According to LDA, ZnGeO₃ (zinc metagermanate) in P2₁/m has a calculated bandgap of 1.69 eV.

At the MACE-MPA-0 (machine-learned potential) level, LuZnPO in R-3m (+2.4% uniaxial strain along [0001]) shows a volume of 16.2 Å³ per atom.